Task: estimate the LDA result for F substituting for O (site 6 of 6) in Sr2H3B5O11 in C2 (1 in 22) (remark: doubtful: it includes the strain energy of another functional's geometry).
Answer: substitution energy 4.5 eV